DFT results

compound  system  functional  remark  result
clean Ru(0001)  band of the C-C stretch of CH bonded to two C and two Ru (mixed with the bend of CH bonded to two C and Ru; the higher in wavenumber of 2 such; one mode per cell) at the reacting site after the step RuCp2 → C10H9Ru* + H* (RuCp2 dissociates at a C-H bond of a ring), cell area 1.0 nm²  rev-vdW-DF2  not checked against measurements; the product may have lower forms  infrared intensity (per cell, field normal to the surface) 0.0 km/mol
(101) surface of α-cristobalite SiO₂ with a single-silanol density of 4.9 nm⁻²  N atom (in C10H26MoN3O; bonded to H, C and Mo) of the adsorbed product of the step O-Mo(NtBu)2(NMe2)* + H2O → O-Mo(NtBu)(NHtBu)(NMe2)(OH)* (earlier: Mo(NtBu)2(NMe2)2 binds at O-H and loses NMe2 as HNMe2), surface coverage 0.61 nm⁻²  PBEsol ΔSCF on r2SCAN+rVV10 geometries  not checked against measurements; the product may have lower forms  core-level N 1s binding-energy shift (relative to N bonded to C and Mo in gaseous Mo(NtBu)2(NMe2)2) 1.55 eV
Si(100)-p(2×2) (clean, buckled dimers)  C atom (in C6H18N3Ti; bonded to 3 H and N; C-N 1.48 Å) of the adsorbed product of the step Ti(NMe2)4 → Ti(NMe2)3* + NMe2*, surface coverage 0.85 nm⁻²  HSE06 ΔSCF on r2SCAN+rVV10 geometries  its lab check passed, but had no case like this; the product may have lower forms  core-level C 1s binding energy (from the vacuum level of the adsorbate-free surface, calibrated to one measured line) 291.29 eV
clean AlAs(110) surface  neutral Si atom on As's site, 1.36 nm² surface cell  r2SCAN+rVV10  -  mean length of the Si atom's bonds to the host (in the top atomic layer) 2.41 Å; mean length of the Si atom's bonds to the host (in the third atomic layer) 2.46 Å; mean length of the Si atom's bonds to the host (in the fourth atomic layer) 2.43 Å; mean length of the Si atom's bonds to the host (in the sixth atomic layer) 2.43 Å
ferroelectric orthorhombic HfO₂  Ta–Zr defect pair (Ta_Hf–Zr_Hf), charge 0, spin 1/2, about C1 symmetry, nucleus: Ta with 7 O at 2.02 to 2.26 Å, part of the defect and with the most spin  r2SCAN on HSE06 geometries  transition-metal guests' couplings missed their lab check; the electron may be partly the host's own; the orbital term is left out, and may be large; the isotropic part lacks core polarization; in a test radical the isotropic part was over 25% off the all-electron value  axial ¹⁸¹Ta hyperfine coupling b (A∥ = a + 2b) -64.4 MHz
clean Pt(111)  band of the Ru-O stretch of O bonded to Ru (one mode per cell) at the reacting site after the step RuO4 → RuO3* + O*, cell area 1.1 nm²  r2SCAN+rVV10  such values missed their lab check in r2SCAN+rVV10; the product may have lower forms  harmonic wavenumber 961 cm-1
hydroxylated α-Al₂O₃(0001) surface bearing 15.3 bridging OH per nm²  reaction O-H* + ZrBr4 → O-ZrBr3* + HBr (first ligand exchange), 1.37 nm² supercell  rev-vdW-DF2//r2SCAN+rVV10  not checked against measurements  adsorption energy before reaction (negative if bound) -2.56 eV; reaction energy (from the separated reactants to the separated products) -1.22 eV; reaction energy (from the separated reactants to the separated products, at the best site found) -1.70 eV